{"compound": "cubic MgO", "space_group": "Fm-3m, No. 225", "system": "+0.75% uniaxial deformation along [110]", "measured": "unstrained MgO (rock-salt, Fm-3m): band gap = 7.8 eV (approximate)", "method": "DFT-HSE06", "calculated band gap Eg [eV]": 6.12}
{"compound": "monoclinic Sn4S5Se3", "space_group": "Cm, No. 8", "system": "-3% uniaxial deformation along [010]", "method": "PBE+D3(BJ)", "mean atomic volume [Å³/atom]": 23.3}
{"compound": "monoclinic PbTiTa2Se8", "space_group": "Cm, No. 8", "system": "under biaxial strain of +2.4% in the (001) plane", "method": "DFT-PBEsol", "maximum first-shell bond length around selenium [angstrom]": 2.682, "out-of-plane strain normal to (001) [%]": -1.875}
{"compound": "wolframite-type MnWO4", "measured": "formation enthalpy = -1305 kJ/mol (monoclinic, 298 K)", "method": "PBE+U", "formation enthalpy [eV atom⁻¹]": -2.23}